Computed values

Compound	Case	Theory	Al–N distance in the transition state, breaking bond [Å]	Transition-state imaginary-mode wavenumber with immobile slab atoms, sign dropped [cm⁻¹]	Bader charge on the adsorbate in the transition state (net) [e]	Zero-point energy contribution to the forward activation barrier [eV]
reaction AlH3(N(CH3)3)* → AlH3* + N(CH3)3* on Al-terminated θ-CuAl2(001) precovered with 1.1 iPr-amd per nm²	1.83 nm² cell, iPr-amd: N,N'-diisopropylacetamidinate	rev-vdW-DF2	2.83	42	-0.45	-0.07